r2SCAN+rVV10//rev-vdW-DF2 gives Ru(cyclo[CH2CHCHCHCHCH])(C6H6)/Ru(10-15) (remark: the same calculation in rev-vdW-DF2 missed its lab check) a formation energy, ΔE_form, using solid Ru, CH4 gas and H2 gas as references of 9.35 eV.